ZnO, zinc-site rhenium, charge +2, spin 3/2, about Cs symmetry, nucleus: Zn with 4 O at 1.94 to 1.99 Å, 3.55 Å from the atom with the most spin, mean of 2 alike by HSE06 (remark: the isotropic part lacks core polarization) => isotropic hyperfine coupling constant of ⁶⁷Zn 7.68 MHz, ⁶⁷Zn dipolar hyperfine coupling T (A∥ = a_iso + 2T) 0.51 MHz